Calculated properties

compound  space group  system  functional  surface energy per unit area [J/m2]
Ge2BiSbTe5 (010)  Cm, monoclinic  6.2 Å thick film  PBE  0.08